| compound | symmetry | system | theory | result |
|---|---|---|---|---|
| AlIrSe3 | Pnma | - | r2SCAN+rVV10 | formation energy -0.64 eV/atom |
| ordered Mg0.125Zn0.875O | F-43m | shells: O 2p Zn 3d | PBEsol-1/2 on O 2p and Zn 3d | band gap in PBEsol-1/2 on O 2p and Zn 3d 3.56 eV |